Within r2SCAN, Ag2ZnSiO4 [I-4] is found to have a rms displacement at 298 K (O, c) of 0.126 Å and a rms displacement at 298 K (O, perpendicular to c) of 0.114 Å. NaCl-type SrO was studied in r2SCAN, where its band gap's slope at 300 K equals -0.38 meV/K, its band gap's zero point shift equals -352 meV, its band gap's shift at 300 K equals -397 meV, its band gap's change from 0 to 300 K equals -45 meV and its mean electronic permittivity equals 3.50. Experiment gives it an electronic permittivity of 3.31 (NaCl type).